Calculated properties

BaSi2O5 [C2/c], C on O's site, site 8f at 0.24 0.44 0.78; hybrid DFT (HSE06); transition level above valence band (+2/+1) 1.54 eV; transition level below conduction band (+2/+1) 5.03 eV; transition level above valence band (+1/0) 3.55 eV; transition level below conduction band (+1/0) 3.02 eV; transition level above valence band (0/-1) 3.68 eV; transition level below conduction band (0/-1) 2.90 eV
BaCaGeS4 [No. 11], (010) face, a half-occupied layer of S termination above BaCaGeS2 and 2 S; r2SCAN+rVV10; tensile surface stress averaged over directions 0.1 N/m
silver metasilicate [No. 19], (010) face, Ag termination above O and AgSi, from the bulk band edges; DFT (r2SCAN); electron affinity 5.11 eV
monoclinic HfO2 [P21/c], N on O's site next to Ta on Hf's site; hybrid DFT (HSE06) (remark: the host may rearrange around N_O–Ta_Hf(+5)); transition level above valence band (+5/+3) 0.90 eV; transition level below conduction band (+5/+3) 4.79 eV